Calculated properties

Q: What does harmonic transition-state theory on RPBE//rev-vdW-DF2 give for the reaction Ir(hfac)(CO)2* → Ir(CF3C(O)CC(CF3)O)(CO)2* + H* on Ir(211) precovered with 1.1 hfac per nm² (1.82 nm² cell, hfac: hexafluoroacetylacetonate) (remark: may be too fast, as any rise to the separated fragments isn't counted)?
A: The log10 kf(200 °C) in s⁻¹ is -1.5, the log10 kf(300 °C) in s⁻¹ is 1.0, the log10 kf(400 °C) in s⁻¹ is 2.8 and the log10 of the reactive sticking coefficient at 300 °C, neglecting site blocking by the layer is -9.1.

Task: estimate the r²SCAN+rVV10 on rescaled rev-vdW-DF2 geometries result for H in place of one Nb atom 2.2 Å below the Nb(110) surface (H sits at the side of the vacancy, whose formation is included) (remark: the same calculation in rev-vdW-DF2 missed its lab check on pure metals; metastable, as a structure with a displaced host atom lies over 1 eV lower).
Answer: E_sub(H_Nb), references ½ H2 gas and solid Nb 2.20 eV and energy of segregation from the corresponding site 4.6 Å deep to this site (negative if favorable) 0.15 eV

Task: estimate the binary-encounter-Bethe (BEB) theory on G0W0 levels//ωB97X-D3(BJ) result for gaseous Hf(NMe2)3(OH) (name: tris(dimethylamido)(hydroxo)hafnium) (remark: not checked against measurements).
Answer: total ionization cross section at an incident electron energy of 70 eV 33.7 Å², total ionization cross section at an incident electron energy of 100 eV 32.7 Å², total ionization cross section at an incident electron energy of 200 eV 26.0 Å², total ionization cross section at an incident electron energy of 500 eV 15.3 Å² and total ionization cross section at an incident electron energy of 1000 eV 9.25 Å²

Q: What does r²SCAN ΔSCF give for an N atom (bonded to 1 Hf at 2.15 Å and 4 Ta at 2.26 to 2.32 Å; 2.7 Å from the defect's centre; 1.0 Å outside the electrode's outer plane) at interstitial H (1.8 Å into the monoclinic HfO2(001) from the electrode's outer plane) in a stack of TaN(001)/m-HfO2(001)/TaN(001) stack (remark: atoms' shifts narrowly missed their lab check; one small model of the interface; the stack has a lower, rebuilt form)?
A: The ΔEB(N 1s) relative to the same atom in the defect-free system is -0.73 eV.

Q: What does B3LYP-D4/C-PCM give for the second transition state in the aqueous cleavage of the Si-O bond of SiF3-OSi(OH)3 (a cluster model of SiO2) by H3PO4 (6 further explicit waters, etchant at 1 mol/L, associative path; at this point: Si-O forms)?
A: The Si(central)–O(leaving) bond length is 1.640 angstrom, the imaginary-mode frequency νi (magnitude) is 58 cm-1, the Si-O distance (forming bond) is 3.046 angstrom and the ∠(forming bond, bond to LG) is 179 °.

Q: What does hybrid DFT (HSE06) give for O_i near the a-HfO2/a-InGaZnO4 interface (0.8 Å into the amorphous HfO2 from interface 2, bonded to 1 Hf + 1 In + 1 O at charge 0, bonded to 3 Hf + 1 In at charge -2) (remark: one site in one model; this method missed its lab check)?
A: The isotropic hyperfine coupling constant A_iso of the 17O nucleus with the most spin density, charge state -1 is -66.7 MHz.

Q: What does ωB97M-V//ωB97X-D3(BJ) give for the gas-phase dissociation Mg(tBu)2⁻ → Mg(tBu)⁻ + tBu (remark: not checked against measurements)?
A: The dissociation energy at 0 K is 1.30 eV.

Q: What does hybrid DFT (HSE06) give for interstitial H near the interface of Si2N2O on Si(001) (0.5 Å into the Si from interface 1, bonded to 1 Si at charge +1, bonded to 1 Si at charge -1) (remark: one site in one model; shallow levels aren't counted; includes a wider rearrangement of the stack)?
A: The equilibrium charge state at EF = E_VBM of Si is 1 e and the defect charge state with the Fermi level at the Si conduction band edge is -1 e.

Task: estimate the DFT (r2SCAN) result for a Zn atom (bonded to 4 O; 3.12 Å from the defect) at interstitial H (charge -1; as H on metal; nearest metals Zn at 1.6 Å, In at 1.8 Å, Zn at 2.4 Å, Zn at 2.9 Å and Zn at 3.1 Å) in amorphous In-Zn oxide (In:Zn = 1:2) (remark: such values missed their lab check; a learned potential made the glass; usually not the lowest form at this charge; the sign means little, as η is near 1).
Answer: C_Q(⁶⁷Zn) 19.4 MHz and EFG asymmetry parameter η 0.90

Q: What does DFT (r2SCAN) give for a Zn atom (bonded to 4 O; 3.42 Å from the defect) at interstitial H (charge +1; as a hydroxyl; nearest metals Zn at 2.4 Å, Zn at 2.4 Å, Zn at 2.5 Å, In at 2.7 Å and Zn at 2.8 Å) in amorphous InGaZnO_x (In/Ga/Zn molar ratio 1/1/2) (remark: such values missed their lab check; a learned potential made the glass; includes a lasting rearrangement of the glass)?
A: The C_Q(⁶⁷Zn) is -15.6 MHz and the EFG asymmetry parameter η is 0.45.

Task: estimate the BEEF-vdW on rescaled rev-vdW-DF2 geometries result for a single Mg_Si defect 5.3 Å beneath the Si-terminated ZrSi2(021) surface (axes c < a < b) (remark: the same calculation in rev-vdW-DF2 missed its lab check on pure metals).
Answer: substitution energy of Mg for Si relative to bulk Mg and bulk Si 1.21 eV

Task: estimate the optB88-vdW on rev-vdW-DF2 geometries result for an ordered monolayer of the alcohol C4H10O (R-OH → RO* + H*, R = butyl, H* on a surface anion) on bare ZnO(10-10) in the wurtzite structure (2.98 molecules per nm², 1 per cell) (remark: this kind of calculation missed its lab check; such changes were mostly too negative).
Answer: Φ_coated − Φ_uncoated (step in E_vac at zero band bending) -0.47 eV

Q: What does DFT-PBEsol give for a 6-atom Zn cluster on 4H-SiC(0001), with one H on each top Si atom (unreacted with the surface) (remark: the same calculation in r2SCAN+rVV10 missed its lab check; a larger cell may hold a lower, longer shape)?
A: The energy of the non-flat (heaped or upright) geometry referenced to the flat-lying geometry is -0.01 eV.

Task: estimate the HSE06 on r²SCAN geometries result for an H atom (neighbours In at 1.96 Å (which has 5 O), In at 2.00 Å (5 O); nearest O at 2.66 and 2.67 Å) at an O vacancy holding two H (charge +2; as one H on metal and a hydroxyl; the missing O was bonded to 4 In; nearest metals In at 2.1 Å, In at 2.1 Å, In at 2.4 Å, In at 2.6 Å and In at 3.5 Å) in amorphous In2O3 (remark: such values missed their lab check, which had only other elements; a learned potential made the glass).
Answer: C_Q (e²qQ/h) of ²H 0.031 MHz and EFG asymmetry parameter η 0.87

Q: What does DFT (LDA) give for europium-doped HfO2, antipolar orthorhombic phase (Pbca), 12.5% of cation sites doped, 3.12% of oxygen sites vacant as compensation (stress-free, one quasi-random Hf28Eu4O62 cell) (remark: not checked against measurements)?
A: The minimum pseudocubic lattice parameter is 5.011 angstrom, the second-longest pseudocubic lattice parameter is 5.074 angstrom and the largest pseudocubic lattice parameter is 5.207 angstrom.

Task: estimate the rev-vdW-DF2 result for the band of the antisymmetric deformation of CH3 bonded to O (6 modes per cell) at the reacting site before the step O-Hf(OMe)3* + H2S → O-Hf(OMe)2(SH)* + MeOH (earlier: Hf(OMe)4 monomer binds at O-H and loses OMe as MeOH) on SiO2(101) (α-cristobalite, 4.9 single silanols/nm²) (1.6 nm² cell) (remark: such values missed their lab check in r2SCAN+rVV10).
Answer: harmonic vibrational frequency (intensity-weighted average) 1442 cm-1

Task: estimate the RPBE on r²SCAN geometries result for an Hf atom occupying an Ru site in amorphous Ru50Zr50 (mean over sites) (remark: not checked against measurements; a learned potential made the glass; only 2 sites gave a value; sites were chosen for an easy hop of the host's atom).
Answer: migration barrier into a neighboring Ru vacancy 0.92 eV

Q: What does r²SCAN+rVV10 give for atomic Br on the bare (-111) surface of monoclinic HfO2 (coverage 0.76 per nm²) (remark: not checked against measurements)?
A: The binding energy to the surface (negative if bound) is -1.30 eV and the E(adsorbate/surface) − E(surface) − ½E(Br2) is -0.13 eV.

Q: What does r²SCAN+rVV10 give for the ligand transfer F* + Si(CH3)3(NMe2) → NMe2* + SiF(CH3)3, which hands NMe2 to a top Mg atom (originally bonded to 5 F) on MgF2 (110) (1.58 nm² cell) (remark: this method missed its lab check on barriers)?
A: The E(TS) − E(adsorbed state) is 1.79 eV, the apparent activation barrier relative to the separated reactants is 0.43 eV, the reverse activation energy from the adsorbed products is 0.03 eV and the Ea,overall (largest rise from any state to a later one, incl. desorption) is 2.75 eV.

Q: What does RPBE//rev-vdW-DF2 give for RuF5* + AlH2* → RuF4* + AlH2F* on RuAl(110) (Al/Ru termination) (remark: the saddle has no imaginary mode on a rigid slab; a lower minimum lies just before the saddle; the top lies below the separated reactants or products)?
A: The barrier height from the separately adsorbed reactants is -0.10 eV.

Q: What does r²SCAN on HSE06 geometries give for the (In_{Si} + Ni_{i}) complex in c-elemental silicon (charge 0, spin 1/2, about Cs symmetry, nucleus: Si with 3 Si at 2.33 to 2.35 Å, 1 Ni at 2.35 Å and 1 In at 2.68 Å, 2.35 Å from the atom with the most spin, mean of 2 alike)?
A: The ∫(ρ↑ − ρ↓) dV over the atom's Voronoi cell is 0.102 electrons.

Q: What does binary-encounter-Bethe (BEB) theory on Hartree-Fock orbitals with an ωB97M-V threshold give for gaseous CBrI (name: bromoiodomethylene) (remark: this method missed its lab check)?
A: The σ_max (total electron-impact ionization) is 10.8 Å².

Task: estimate the DFT (r2SCAN) result for a W atom (bonded to 1 H at 1.87 Å and 10 W at 2.61 to 3.27 Å; bonded to the added H; in the electrode's outer plane) at H on O's site (1.8 Å into the monoclinic HfO2(010) from the electrode's outer plane) in a stack of W(110)/m-HfO2(010)/W(110) (+5.6 O/nm²) (remark: one small model of the interface; includes a wider rearrangement of the stack).
Answer: ground-state QTAIM charge of W 0.19 e

Task: estimate the HSE06 on r²SCAN geometries result for an O atom (bonded to 3 Ga; 3.70 Å from the defect) at an O vacancy (charge 0; the missing O was bonded to 2 Ga; nearest metals Ga at 1.4 Å, Ga at 1.6 Å, Ga at 2.7 Å, Ga at 3.6 Å and Ga at 3.6 Å) in amorphous Ga2O3 (remark: such values missed their lab check; a learned potential made the glass).
Answer: C_Q (e²qQ/h) of ¹⁷O 5.70 MHz

Q: What does DD-r²SCAN give for P_{Si} in sinoite (disilicon dinitride oxide) (net spin 1 μB at charge 0 and 0 μB at charge -1) (remark: one charge is never the lowest (negative U); it has rearranged away from the named sites; one vibration describes it poorly; from an extrapolated curve; such barriers missed their lab check, and real ones can be far lower)?
A: The classical thermal barrier for hole capture from the 1D configuration-coordinate model, starting charge state -1 is 1.70 eV.

Q: What does LDA on PBEsol geometries give for randomly distributed Al vacancies in CoAl (cobalt monoaluminide) (Pm-3m) (6.1 per 100 lattice sites, or 12% of the Al sites, begun with parallel moments) (remark: not fully relaxed)?
A: The average magnitude of the atomic magnetic moments is 0.02 μ_B and the maximum absolute atomic magnetic moment is 1.15 μ_B.

Task: estimate the DFT (r2SCAN) result for an O atom (bonded to 3 In and 1 Zn; 3.07 Å from the defect) at an O vacancy with one H 2.2 Å away (charge -1; as H on metal; the missing O was bonded to 2 In and 1 Zn; the metals nearest to the vacant site are In at 1.6 Å, Zn at 1.7 Å, In at 2.4 Å, Ga at 3.3 Å and In at 3.5 Å) in amorphous InGaZnO_x (In/Ga/Zn molar ratio 3/1/1) (remark: such values missed their lab check; a learned potential made the glass; it may ionize in a larger cell; metals trap two of the electrons, and in HSE06 such forms are almost never as stable as charge +1).
Answer: C_Q (e²qQ/h) of ¹⁷O -1.82 MHz and EFG asymmetry parameter η 0.64

Task: estimate the ωB97M-V//ωB97X-D3(BJ) result for the gas-phase dissociation LaCl2(OtBu)⁺ → LaCl(OtBu) + Cl⁺ (remark: not checked against measurements).
Answer: dissociation energy at 0 K 9.35 eV

Q: What does r²SCAN+rVV10 give for zinc blende GaN with Mg on 12.5% of the cation sites and W on 4.17% of the cation sites (stress-free, one quasi-random Ga40Mg6W2N48 cell) (remark: the same calculation in HSE06 missed its lab check)?
A: The theoretical bandgap energy (counting any defect levels) is 1.28 eV.

Q: What does HSE06-D3(BJ)//r²SCAN+rVV10 give for the reaction H(g) + F* → HF(g) (abstraction by a radical) at a surface C atom on otherwise H-covered diamond(001)-2×1 (a neighbouring C bears H, 1.01 nm² cell) (remark: not checked against measurements)?
A: The adsorption energy prior to reaction, negative for binding is -0.02 eV, the ΔE_rxn from the separated reactants to the separated products is -0.71 eV, the energy of reaction from isolated reactants to adsorbed products, before any product desorbs is -1.14 eV and the energy needed to release the adsorbed product into the gas phase is 0.44 eV.

Q: What does r²SCAN+rVV10 give for a shorted capacitor of wurtzite Zn0.67Mg0.33O (0001) between Pd(111) electrodes (8 cation planes thick, ordered alloy with zigzag chains of the rarer cation, fcc Pd strained to fit the film, abrupt single-domain model, planes counted from the interface that the polarization points away from) (remark: not checked against measurements)?
A: The out-of-plane polar displacement of cations relative to anions in cation layer 7 is 0.61 angstrom and the out-of-plane polar displacement of cations relative to anions in cation layer 8 is 0.67 angstrom.

Task: estimate the HSE06-D3(BJ)//r²SCAN+rVV10 result for the reaction H2S(g) → SH* + H* (dissociative adsorption; SH goes to the In atom and H to the Sb atom) at two bonded surface atoms (bare In and bare Sb) on clean (110) face of InSb (1.80 nm² cell) (remark: not checked against measurements).
Answer: adsorption energy prior to reaction, negative for binding -0.80 eV, reaction energy from separated reactants to product -0.35 eV and energy of the product at the best site found, relative to the separated reactants -0.69 eV